Calculated properties

DD-RSH-CAM predicts that P on F's site in rhombohedral YOF in R-3m has a d_min(P–O), q = 0 of 1.77 Å, a P off-site displacement, q = 0 of 0.83 Å, a d_min(P–Y), q = -1 of 2.57 Å, a P off-site displacement, q = -1 of 0.14 Å, a d_min(P–Y), q = -2 of 2.50 Å and a P off-site displacement, q = -2 of 0.13 Å.

DD-RSH-CAM predicts that P on Ti's site in cubic SrTiO3 in Pm-3m has a d_min(P–O), q = +1 of 1.74 Å, a P off-site displacement, q = +1 of 0.00 Å, a d_min(P–O), q = -1 of 1.63 Å and a P off-site displacement, q = -1 of 0.53 Å.

HSE06 gives interstitial P in HfO2 in P42/nmc (remark: this charge state isn't settled) a d_min(P–O), q = +5 of 1.65 Å, a d_min(P–O), q = -1 of 1.69 Å and a d_min(P–O), q = -2 of 1.69 Å.

r2SCAN predicts that P on Ti's site in tetragonal BaTiO3 in P4mm (remark: the perfect host is probably unstable at 0 K) has a d_min(P–O), q = +1 of 1.54 Å and a P off-site displacement, q = +1 of 0.52 Å.

r2SCAN predicts that a P interstitial in cubic scandium(III) oxide in No. 206 has a d_min(P–O), q = +5 of 1.53 Å, a d_min(P–O), q = +3 of 1.61 Å, a d_min(P–O), q = +1 of 1.72 Å and a d_min(P–O), q = -1 of 1.66 Å.

DD-RSH-CAM predicts that P on Pb's site in Pb2ZrTiO6 in R3m (on the 3a site with 9 O neighbours at a mean 2.77 Å) (remark: this charge state isn't settled) has a d_min(P–O), q = +3 of 1.50 Å, a P off-site displacement, q = +3 of 1.10 Å, a d_min(P–O), q = +1 of 1.63 Å, a P off-site displacement, q = +1 of 0.81 Å, a d_min(P–O), q = 0 of 1.62 Å and a P off-site displacement, q = 0 of 0.76 Å.

HSE06 gives a P interstitial in hafnon (hafnium(IV) silicate) a d_min(P–O), q = +5 of 1.50 Å, a d_min(P–O), q = +3 of 1.54 Å, a d_min(P–O), q = +1 of 1.59 Å, a d_min(P–O), q = -1 of 1.87 Å, a d_min(P–Si), q = -3 of 2.13 Å and a d_min(P–Si), q = -5 of 2.12 Å.

DD-RSH-CAM gives P on O's site in Dy2O3 in Ia-3 a d_min(P–O), q = +5 of 1.56 Å, a P off-site displacement, q = +5 of 2.38 Å, a d_min(P–O), q = +1 of 1.73 Å, a P off-site displacement, q = +1 of 1.47 Å, a d_min(P–Dy), q = -1 of 2.50 Å and a P off-site displacement, q = -1 of 0.63 Å.

r2SCAN gives a P interstitial in ordered Hf0.5Zr0.5O2 in No. 2 (atomically ordered alloy) a d_min(P–O), q = +5 of 1.63 Å, a d_min(P–O), q = +3 of 1.59 Å, a d_min(P–O), q = +1 of 1.72 Å, a d_min(P–O), q = -1 of 1.75 Å and a d_min(P–Zr), q = -3 of 2.44 Å.

HSE06 gives a P interstitial in hexagonal lanthanum(III) oxide (remark: this charge state isn't settled) a d_min(P–O), q = +5 of 1.53 Å, a d_min(P–O), q = +3 of 1.60 Å and a d_min(P–O), q = -1 of 1.68 Å.

HSE06 gives P on O's site in wurtzite ZnO in P63mc (remark: this charge state isn't settled) a d_min(P–O), q = +1 of 1.74 Å, a P off-site displacement, q = +1 of 1.24 Å, a d_min(P–Zn), q = 0 of 2.23 Å, a P off-site displacement, q = 0 of 0.07 Å, a d_min(P–Zn), q = -1 of 2.19 Å and a P off-site displacement, q = -1 of 0.04 Å.

r2SCAN gives a substitutional P impurity at the O site in bixbyite indium sesquioxide a d_min(P–O), q = +5 of 1.58 Å, a P off-site displacement, q = +5 of 1.50 Å, a d_min(P–O), q = +3 of 1.63 Å, a P off-site displacement, q = +3 of 1.78 Å, a d_min(P–O), q = +1 of 1.72 Å and a P off-site displacement, q = +1 of 0.96 Å.

HSE06 predicts that a substitutional P impurity at the O site in B-niobia in No. 15 (4e site, 2-fold Nb coordination, ⟨d⟩ = 1.93 Å) (remark: this charge state isn't settled) has a d_min(P–O), q = +7 of 1.52 Å, a P off-site displacement, q = +7 of 2.18 Å, a d_min(P–O), q = +4 of 1.59 Å, a P off-site displacement, q = +4 of 2.03 Å, a d_min(P–Nb), q = -1 of 2.31 Å and a P off-site displacement, q = -1 of 0.71 Å.

HSE06 predicts that a substitutional P impurity at the Ti site in rutile titanium(IV) oxide in No. 136 has a d_min(P–O), q = +1 of 1.71 Å, a P off-site displacement, q = +1 of 0.00 Å, a d_min(P–O), q = 0 of 1.70 Å and a P off-site displacement, q = 0 of 0.05 Å.

HSE06 predicts that P on Zr's site in ZrSiO4 in I41/amd has a d_min(P–O), q = +1 of 1.62 Å, a P off-site displacement, q = +1 of 0.86 Å, a d_min(P–O), q = -1 of 1.71 Å, a P off-site displacement, q = -1 of 0.60 Å, a d_min(P–O), q = -2 of 1.78 Å and a P off-site displacement, q = -2 of 0.42 Å.

r2SCAN gives a substitutional P impurity at the O site in rutile germanium oxide in No. 136 a d_min(P–O), q = +5 of 1.61 Å, a P off-site displacement, q = +5 of 1.45 Å, a d_min(P–O), q = +3 of 1.65 Å, a P off-site displacement, q = +3 of 1.25 Å, a d_min(P–Ge), q = 0 of 2.12 Å and a P off-site displacement, q = 0 of 0.38 Å.